PBEsol run on ordered NiSi0.5Ge0.5 in Fm-3m, cubic, 8 GPa finished: calculated E_gap = 0.00 eV
TM run on Co4LuNb in F-43m, cubic finished: atomic volume = 13.0 Å³ per atom